Computed values

* TbCo3B2(11-20) slab [P6/mmm, no. 191], top layer half a layer of Co, then TbCoB2: r²SCAN tensile surface stress averaged over directions 0.0 N/m
* LaMn2O5 [Pbam], (010) surface, ending in 2 O over La, from the bulk band edges: HSE06 ionization energy 7.63 eV
* BaCa2MgSi2O8 [P-3, no. 147], hydrogen interstitial: r2SCAN with HSE06 band edges transition level above valence band (+1/-1) 4.54 eV, transition level below conduction band (+1/-1) 2.40 eV
* Sr3Cu2O5 [Immm]: r²SCAN energy above hull 3 meV/atom, cohesive energy 4.90 eV/atom, density 5.59 g/cm³
* lithium niobate-type MgTiO3, oxygen-site fluorine: HSE06 (remark: further charges may be stable) transition level above valence band (+1/0) 4.14 eV, transition level below conduction band (+1/0) 0.97 eV
* TiFeIrIn(111) slab [F-43m, no. 216], top layer Ti, then Ir: r²SCAN work function 3.52 eV
* BaAgSb(10-11) slab [P63/mmc, no. 194], top layer half a layer of Ba, then Ag, from the bulk band edges: r2SCAN+rVV10 ionization energy 2.44 eV
* BaThBr6 [Pmma, no. 51], hydrogen interstitial, growth conditions giving the lowest defect formation energy: r2SCAN+rVV10 with HSE06 band edges formation energy with Fermi level in mid gap 1.66 eV
* D019 WCo3 [P63/mmc], Co migration by the vacancy mechanism, path: the easiest: r2SCAN on a learned potential's paths migration barrier 1.63 eV
* Sr2YRh4Sn3(101) slab [P-4m2, no. 115], top layer half a layer of Sr, then Sr and RhSn and, on the other side, top layer half a layer of Sr, then YRh: r²SCAN mean surface energy 1.08 J/m², mean tensile surface stress averaged over directions 1.1 N/m
* SrIr2O6 [P-31m], (10-11) surface, ending in 2 O over Ir, from the bulk band edges: r²SCAN ionization energy 5.37 eV
* HfRhGa [P-62m], dilute Si solute: r²SCAN (remark: it replaces Ga; with a chemical potential of -0.73 eV for the replaced atom) heat of solution from its element -1.15 eV